Ni₂₉Al₅P₅ (P4mm, tetragonal) by r2SCAN => crystal density 7.61 g/cm³, decomposition energy ΔEd (compound minus competing phases) 15 meV/atom, E_coh per atom 4.82 eV atom⁻¹, N(EF) 0.37 per eV per atom
GdCu₂O₄ (C2/c, monoclinic), (211̄) surface by r2SCAN (remark: may be polar) => γ_surf 1.28 J/m²
Li2Nd2Si3 (Cmcm) by r2SCAN => rigidity modulus 55 GPa, elastic modulus (E) 130 GPa
BaLaGa₃O₇ (Cmm2, orthorhombic) by r2SCAN => formation energy from the elements -2.67 eV atom⁻¹